TaMo3N4 [P-6m2] | r2SCAN | electronic DOS in a window of about ±0.2 eV centered on the Fermi energy 0.320 states/eV per atom | G_Hill 236.5 GPa | VRH Young's modulus 583.2 GPa | C11 634.2 GPa | C12 197.3 GPa | C13 215.9 GPa
WC-type NbN [P-6m2], -2% uniaxial strain along [11-20] | PBE | electronic DOS in a window of about ±0.2 eV centered on the Fermi energy 0.108 states/eV per atom | strain energy Es 7.073 meV/atom | applied uniaxial stress (σ > 0 for tension) -10.65 GPa